When Fe2O5Te (space group P21/c) is calculated with r2SCAN+U, the shear modulus is 58 GPa and the Young's modulus is 146 GPa.
When Li4NiO8P2 (space group P21/c) is calculated with Boltzmann equation in r2SCAN+U, the share of the lattice thermal conductivity that is tunnelling between modes at 300 K by the Boltzmann equation in r2SCAN+U is 40.00 % and the mean width of the phonons, as a share of their frequency, in r2SCAN+U at 300 K is 3.9 %.
We ran r²SCAN on Hf4CoGa (space group P4/mcc) and found that its volume is 19 Å³ per atom.
When Lu2S4Sr (space group Pnma) is calculated with HSE, the calculated least direct gap is 2.67 eV.